Computed values

Ba$_{2}$Si$_{3}$SnZn$_{4}$ in No. 99 / r²SCAN / product of resistivity and electron mean free path along the least favourable axis: 60.1 ×10⁻¹⁶ Ω m²